Computed values

Sn3SiO8 [P3] by r²SCAN (remark: doubtful: the cell and its end members may not have kept one structure) -> formation energy referenced to the P6322 phases of SiO2 and SnO2 11.28 meV atom⁻¹